Simulation summary

| Crystal | Symmetry | Theory | Volume [Å³ per atom] |
|---|---|---|---|
| ZnSiN2 | R3m | r2SCAN | 10.5 |